1. RbNaS (P4/nmm), N_S, in the growth environment that most promotes this defect: r2SCAN+rVV10 with HSE06 band edges formation energy E_f of the defect with charge +3 for a Fermi level at the top of the valence band 1.31 eV, formation energy E_f of the defect with charge +2 for a Fermi level at the top of the valence band 0.94 eV, formation energy E_f of the defect with charge +1 for a Fermi level at the top of the valence band 1.26 eV, formation energy E_f of the defect with charge 0 for a Fermi level at the top of the valence band 2.40 eV, formation energy E_f of the defect with charge -1 for a Fermi level at the top of the valence band 5.25 eV
2. α-Al2O3 (R-3c), Ca on Al's site next to N on O's site: r²SCAN (remark: Ca_Al–N_O(+4) can rearrange into a lower defect; Ca_Al–N_O(+4) may not be converged; the host may rearrange around Ca_Al–N_O(+2); the host may rearrange around Ca_Al–N_O(+4)) E(4+/2+) - E_VBM -0.45 eV
3. AgTi4(PO4)6 (P-1), (001) surface, ending in Ti (out of TiO2) over 2 O (out of TiO2) and O, from the bulk band edges: HSE VBM depth below vacuum 9.38 eV
4. Sn2TeSe6 (C2/m), (10-1) surface plane, top layer Se, then a half-occupied layer of Se, Te, a half-occupied layer of Se and Sn, from the bulk band edges: r2SCAN+rVV10 VBM depth below vacuum 5.73 eV
5. BiInS3 (Pnma), Bi on In's site: DD-RSH-CAM (remark: further charges may be stable) E(2+/+) - E_VBM 0.39 eV, E_CBM - E(2+/+) 1.90 eV, E(+/0) - E_VBM 0.66 eV, E_CBM - E(+/0) 1.63 eV
6. SrCa2Ag2Al7 (R-3m), (10-11) surface plane, top layer a half-occupied layer of Sr, then Al: r²SCAN tensile surface stress τ averaged over in-plane directions 1.0 N/m
7. HfSe2.25S0.75 (P21/m), random alloy: HSE Ec(k) − E_VBM at zone-boundary k = (0.5, 0, −0.5) 1.23 eV, Ec(k) − E_VBM at zone-boundary k = (0, 0, 0.5) 1.47 eV
8. beta-tungsten monoboride, dilute Si impurity: r²SCAN (remark: it replaces B; with a chemical potential of -0.66 eV for the replaced atom) solution energy relative to the elemental solute 1.62 eV
9. Gd3NbO7 (C2221): r²SCAN energy above the ground-state hull 0.0 meV atom⁻¹, E_coh 7.05 eV/atom, crystal density 7.40 g/cm^3
10. baddeleyite-type hafnia, (Li_i–Zr_Hf) defect complex: r²SCAN (remark: some electrons of Zr_Hf–Li_i(0) may be the host's own; some electrons of Zr_Hf–Li_i(-1) may be the host's own) E(0/-) - E_VBM 4.55 eV
11. calcium selenogallate (CaGa2Se4) (Fddd), N_Se, 32h position, fractional coordinates 0.0, 0.09, 0.25: HSE (remark: further charges may be stable) E(0/-) - E_VBM 0.68 eV, E_CBM - E(0/-) 2.35 eV
12. δ-strontium metasilicate, Li_Sr, crystallographic site 2i, (x, y, z) = (0.41, 0.77, 0.35): r2SCAN with HSE06 band edges (remark: further charges may be stable) zero-phonon line for electron capture in charge state 0 4.58 eV, Franck–Condon shift for electron capture at charge 0 1.30 eV, mean phonon energy ħω for electron capture at q = 0 71 meV, lower bound on the electron–phonon coupling strength (Huang–Rhys S) for electron capture at defect charge 0 18.4, classical activation energy for non-radiative electron capture by a centre of charge 0 2.06 eV, emission peak energy for radiative electron capture in charge state 0 3.28 eV
13. Sr3Al4O9 (P-1): r²SCAN cell volume per atom 14.4 Å3/atom
14. TbMgCo4 (F-43m), (100) surface plane, top layer a half-occupied layer of Mg, then 2 Co: r²SCAN surface formation energy 1.80 J/m^2
15. InAl7N8 (Cm), Mg_In, equilibrated with the crystal's decomposition phases: r2SCAN with HSE06 band edges (remark: further charges may be stable) formation energy with the Fermi level at midgap -0.11 eV
16. MnIr0.75Pd0.25 (P4/mmm), random alloy: r²SCAN site-averaged size of the atomic-sphere spin moment on manganese 3.64 μB